Calculated properties

Within PBEsol ΔSCF on r²SCAN+rVV10 geometries, a Si atom (in C6H18N3Si; bonded to 3 N, and to Ru of the surface) of reacted SiH(NMe2)3 (split into C6H18N3Si (on Ru) and H (on Ru)) on bare Ru(0001) (coverage 0.99 per nm²) (remark: not checked against measurements; other products may be lower) is found to have a core-level Si 2p3/2 binding-energy shift (relative to Si bonded to H and 3 N in gaseous SiH(NMe2)3, after adding the adsorbate-free surface's work function) of -0.24 eV.